Simulation summary

K4Na4O2I3Cl (#38) was studied in MACE-MPA-0 (machine-learned potential) (remark: doubtful: the cell and its end members may not have kept one structure), where its energy of mixing from K2Na2OI2 and K2Na2OCl2 in the I4/mmm structure equals 6.655 meV/atom.